First-principles data

Task: estimate the r²SCAN ΔSCF on r²SCAN+rVV10 geometries result for a surface Al atom (bonded to 6 O; 0.7 Å below the adsorbate-free surface's top heavy atom) beside reacted SiCl4 (split into Cl3Si (on Al and O) and Cl (on Al)) on bare, unpassivated (0001) surface of the α polymorph of Al2O3 (θ = 0.73 nm⁻²) (remark: its lab check passed, but had no case like this; other products may be lower).
Answer: ΔBE(Al 2p3/2) vs. the substrate peak 0.17 eV, initial-state term of ΔEB(Al 2p3/2) relative to the substrate line 0.07 eV and final-state term of ΔEB(Al 2p3/2) relative to the substrate peak 0.10 eV